Computed values

monoclinic AuGa5Te8 (C2), Sb(Te) (site 2 of 4), substitution level 1/16; DFT-r2SCAN; substitutional energy: 1.03 eV
CrPt5 (Cm); PET-OMat-S (machine-learned potential); Voigt–Reuss–Hill shear modulus: 60.39 GPa; E_VRH: 164.5 GPa; largest normal-mode wavenumber at the simulation cell's Brillouin-zone center: 210.5 cm⁻¹; νH: 0.362; polycrystalline P-wave velocity: 3.866 km s⁻¹; isotropic aggregate VS: 1.798 km s⁻¹
SiS2 (P21/c), Pt substituting for Si, 1 in 12; vdW-DF-C09 (remark: doubtful: it includes the strain energy of another functional's geometry); substitutional energy: 3.32 eV
orthorhombic Cs2AgVS4 (Fddd), (010) face, 13.9 Å thick film; DFT-PBEsol; electron affinity (EA): 3.50 eV
Sc2CuSe (P21/m), N substituting for Se, 1 in 8; BEEF-vdW; electronic DOS in a window of about ±0.4 eV centered on the Fermi energy: 0.727 states/eV per atom
tetragonal ScV4Al8 (I4/mmm), Si(Al) (10-fold site), substitution level 1/16; DFT (LDA) (remark: doubtful: it includes the strain energy of another functional's geometry); substitutional energy: -0.51 eV
tetragonal Ba4BiP (P4/mmm), neutral Bi(Ba), pure-element reservoirs, 24-atom supercell; SevenNet-0 (machine-learned potential); E_f: 0.31 eV
Ti2RhPtCu2Al2 (P-4m2), Ga substituting for Pt, 1 in 4; BEEF-vdW; electronic DOS in a window of about ±0.4 eV centered on the Fermi energy: 0.520 states/eV per atom